Calculated properties

| formula | space group | functional | C44 [GPa] | Poisson's ratio (Voigt–Reuss–Hill average) | longitudinal sound speed in the polycrystalline material [km/s] | transverse elastic wave velocity in the polycrystal [km/s] | Debye temperature from elastic constants [K] |
|---|---|---|---|---|---|---|---|
| MoNiCu2 | P4mm, #99 | MACE-MPA-0 (machine-learned potential) | 104.1 | 0.347 | 5.202 | 2.520 | 361.0 |
| W4MoN5 | P-6m2, #187 | MACE-MPA-0 (machine-learned potential) | 189.8 | 0.307 | 7.066 | 3.729 | 578.8 |